DFT results

formula & space group & case & theory & remark & result & experiment \\
\hline
monoclinic Cd2TeSSe4 & C2/m, monoclinic & superlattice with 2/2 periodicity & DFT-PBEsol & - & cell volume per atom 24 Å^3/atom & - \\
Co4CuAg & P4/nmm & 2 + 2 superlattice & SevenNet-0 (machine-learned potential) & doubtful: it relaxed to a cell whose proportions differ from the given one's by over 8% & E$_{f}$ 0.1 eV/atom & - \\
A15 Mo$_{3}$Ge & Pm$\bar{3}$n & - & DFT-HSE06 & - & E$_{f}$ -0.2 eV/atom & formation enthalpy = -21 kJ/mol \\
TiZrLa$_{2}$SiGe & P222$_{1}$ & superlattice with 1/1 periodicity & MACE-MPA-0 (machine-learned potential) & - & bulk modulus K 56 GPa & - \\
Mg5Y & Cmmm & - & r2SCAN+rVV10 & doubtful: it includes the strain energy of another functional's geometry & E$_{f}$ -0.1 eV/atom & - \\
GdRuPd & Imma & - & DFT-r2SCAN & doubtful: it includes the strain energy of another functional's geometry & E$_{f}$ -0.5 eV/atom & - \\
Ta2AsP & Pmm2 & 2 + 2 superlattice & PET-OMat-S (machine-learned potential) & - & bulk modulus K 190 GPa & - \\
WSTe & - & free-standing 2D crystal, bilayer, 180° twist, S on top of W & r2SCAN+D3(BJ) & doubtful: the gap is so narrow that the bands may be crossed or inverted & calculated lowest direct bandgap 0.417 eV & - \\
1T-palladium diselenide & P$\bar{3}$m1 & - & mBEEF & - & density of states N(E) averaged over approximately E$_{F}$ ± 0.4 eV 0.351 states/eV per atom & - \\
GaAlS$_{2}$Te & Imm2 & superlattice with 1/1 periodicity & DFT-PBEsol & - & CBM effective mass 0.34 m_0 & - \\
Pd$_{3}$Co & P6$_{3}$/mmc & - & DFT-HSE06 & - & density of states N(E) averaged over approximately E$_{F}$ ± 0.4 eV 0.689 states/eV per atom; spin polarization near the Fermi level -70.71 %; largest local magnetic moment (spin contribution) 2.472 μ_B & Pd3Co (phase not stated): ordered moment = 2 μB (for Co, neutron diffraction) \\
Cu$_{2}$SnIn & P$\bar{3}$m1 & superlattice with 4/4 periodicity & DFT-HSE06 & - & cell volume per atom 19 Å^3/atom & - \\